Calculated properties

MgZn2S3 (Cmc21) (at 600 K) was studied in r²SCAN, where its lattice thermal conductivity (a) equals 6.3 W/(m K), its lattice thermal conductivity (b) equals 6.8 W/(m K) and its lattice thermal conductivity (c) equals 7.5 W/(m K).